Simulation summary

| formula | system | functional | remark | result |
|---|---|---|---|---|
| F-43m AlP containing 3.8×10²⁰ cm⁻³ of Zn_Al defects (1.56% of Al sites) | periodically repeated neutral dopants, lattice constants fixed at the undoped r2SCAN values, no SOC | TASK on r²SCAN geometries | not checked against measurements | distance of the Fermi level below the top of the valence band when as many holes are added to the undoped host's rigid bands 0.082 eV; rigid-band density of states at the Fermi level of the undoped host at the same hole concentration 6.8e+21 per eV per cm³ |
| GaAlAs2 (P-4m2) with Mg on 3.12% of the Al sites (3.4×10²⁰ cm⁻³) | ordered alloy, periodic array of neutral dopants, at the undoped r2SCAN lattice, no spin-orbit coupling | TASK on r²SCAN geometries | not checked against measurements | energy difference between the valence band edge and the Fermi level (E_v − E_F) 0.118 eV; depth of the Fermi level below the CBM 2.082 eV |
| ZnSe (F-43m) with 6.25% of the Zn atoms replaced by Na (1.4×10²¹ cm⁻³) | periodically repeated neutral dopants, lattice constants fixed at the undoped r2SCAN values, no SOC | HSE06 on r²SCAN geometries | not checked against measurements | distance of the Fermi level below the top of the valence band when as many holes are added to the undoped host's rigid bands 0.231 eV; rigid-band density of states at the Fermi level of the undoped host at the same hole concentration 9.2e+21 per eV per cm³ |
| InAlP2 (P-4m2) with 6.25% C substitution for P (1.4×10²¹ cm⁻³) | ordered alloy, periodically repeated neutral dopants, lattice constants fixed at the undoped r2SCAN values, no SOC | r2SCAN meta-GGA | not checked against measurements | energy difference between the valence band edge and the Fermi level (E_v − E_F) 0.285 eV; depth of the Fermi level below the CBM 2.193 eV |
| Cd-doped γ-InSe (space group R3m), 2% Cd on the In sublattice, 3.4×10²⁰ cm⁻³ | bulk layered crystal, periodic neutral dopants, site beside 3 Se and 1 In (upper half of its layer, along z), undoped r2SCAN+rVV10 lattice, site symmetry 3m, no SOC | TASK on r²SCAN+rVV10 geometries | not checked against measurements; another form is close in energy, and other methods may prefer it | distance of the Fermi level below the top of the valence band when as many holes are added to the undoped host's rigid bands 0.248 eV; rigid-band density of states at the Fermi level of the undoped host at the same hole concentration 2.3e+21 per eV per cm³ |
| γ-InSe (R3m) with P on 2% of the Se sites (3.4×10²⁰ cm⁻³) | bulk layered crystal, periodic array of neutral dopants, site beside 3 In (in its layer's lower half, along z), at the undoped r2SCAN+rVV10 lattice, site symmetry 3m, no spin-orbit coupling | TASK on r²SCAN+rVV10 geometries | not checked against measurements; another form is close in energy, and other methods may prefer it | distance of the Fermi level below the top of the valence band when as many holes are added to the undoped host's rigid bands 0.248 eV; rigid-band density of states at the Fermi level of the undoped host at the same hole concentration 2.3e+21 per eV per cm³ |
| F-43m InSb containing 9.0×10²⁰ cm⁻³ of Zn_In defects (6.25% of In sites) | neutral dopant repeated periodically, cell clamped at the dopant-free r2SCAN+rVV10 lattice, SO coupling ignored | LAK on r²SCAN geometries | not checked against measurements | energy difference between the valence band edge and the Fermi level (E_v − E_F) 0.297 eV; depth of the Fermi level below the CBM 0.635 eV |
| 3C-SiC (F-43m) with B on 1.56% of the Si sites (7.6×10²⁰ cm⁻³) | periodic array of neutral dopants, at the undoped r2SCAN lattice, no spin-orbit coupling | r2SCAN meta-GGA | not checked against measurements | distance of the Fermi level below the top of the valence band when as many holes are added to the undoped host's rigid bands 0.096 eV; rigid-band density of states at the Fermi level of the undoped host at the same hole concentration 1.1e+22 per eV per cm³ |
| GaAs (F-43m) with Ca on 1.56% of the Ga sites (3.4×10²⁰ cm⁻³) | periodic array of neutral dopants, at the undoped r2SCAN lattice, no spin-orbit coupling | r2SCAN meta-GGA | not checked against measurements | E_V − E_F (undoped host with the same number of holes in jellium) 0.143 eV |
| P-4m2 GaAlAs2 doped with 1.4×10²¹ cm⁻³ C (6.25% of the As sites) | ordered alloy, periodically repeated neutral dopants, lattice constants fixed at the undoped r2SCAN values, no SOC | r2SCAN meta-GGA | not checked against measurements | energy difference between the valence band edge and the Fermi level (E_v − E_F) 0.259 eV; depth of the Fermi level below the CBM 1.644 eV |
| GaSb (F-43m) with 6.25% of the Sb atoms replaced by C (1.1×10²¹ cm⁻³) | neutral dopant repeated periodically, cell clamped at the dopant-free r2SCAN+rVV10 lattice, SO coupling ignored | TASK on r²SCAN geometries | not checked against measurements | E_V − E_F (undoped host with the same number of holes in jellium) 0.413 eV |
| F-43m InP containing 3.1×10²⁰ cm⁻³ of Ca_In defects (1.56% of In sites) | neutral dopant repeated periodically, cell clamped at the dopant-free r2SCAN+rVV10 lattice, SO coupling ignored | TASK on r²SCAN geometries | not checked against measurements | E_V − E_F (undoped host with the same number of holes in jellium) 0.116 eV |
| F-43m GaSb containing 2.7×10²⁰ cm⁻³ of Zn_Ga defects (1.56% of Ga sites) | neutral dopant repeated periodically, cell clamped at the dopant-free r2SCAN+rVV10 lattice, SO coupling ignored | LAK on r²SCAN geometries | not checked against measurements | energy difference between the valence band edge and the Fermi level (E_v − E_F) 0.162 eV; depth of the Fermi level below the CBM 0.910 eV |
| F-43m GaSb containing 2.7×10²⁰ cm⁻³ of Mg_Ga defects (1.56% of Ga sites) | neutral dopant repeated periodically, cell clamped at the dopant-free r2SCAN+rVV10 lattice, SO coupling ignored | TASK on r²SCAN geometries | not checked against measurements | E_V − E_F (undoped host with the same number of holes in jellium) 0.175 eV |
| GaP (F-43m) with Zn on 1.56% of the Ga sites (3.9×10²⁰ cm⁻³) | periodic array of neutral dopants, at the undoped r2SCAN lattice, no spin-orbit coupling | TASK on r²SCAN geometries | not checked against measurements | energy difference between the valence band edge and the Fermi level (E_v − E_F) 0.142 eV; depth of the Fermi level below the CBM 2.477 eV |